Simulation summary

Task: estimate the HSE06 result for interstitial H near the interface of amorphous Al2O3 on ZnO(11-20) (2.3 Å into ZnO from interface 1, bonded to 1 O in charge state +1 and to 2 Zn in charge state -1) (remark: one site in one model; one charge is only metastable; this method missed its lab check; includes rebonding).
Answer: vertical level above valence band of ZnO (charge 0 to +1) -0.07 eV, relaxation energy after the vertical transition (charge 0 to +1) 5.34 eV and mass-weighted displacement ΔQ between the charge states (+1/0) 6.8 amu^½ Å